Calculated properties

With r2SCAN, we obtain for niobium dioxyfluoride in P212121, No. 19 a conduction-band effective mass of 1.60 m0.
Calculations on C6H12N2O8S3Zn in P21, No. 4 with r2SCAN+rVV10 yield a conduction-band effective mass of 8.30 m0.
Calculations on scandium aluminate in P21/m, No. 11 with r2SCAN yield a conduction-band effective mass of 3.10 m0.
Calculations on ZnTl2Br8 in C2/m, No. 12 with r2SCAN+rVV10 yield a conduction-band effective mass of 0.46 m0.
With r2SCAN+rVV10, we obtain for C8H18N4O3 in C2/c, No. 15 a conduction-band effective mass of 1.30 m0.
With r2SCAN+rVV10, we obtain for ReCs2I2Br4 in I4/mmm, No. 139 a conduction-band effective mass of 4.40 m0.
With r2SCAN+rVV10, we obtain for C24H27NO6 in P1, No. 1 a conduction-band effective mass of 5.30 m0.
Calculations on AgBiVO5 in P-1 with r2SCAN yield a conduction-band effective mass of 13.00 m0.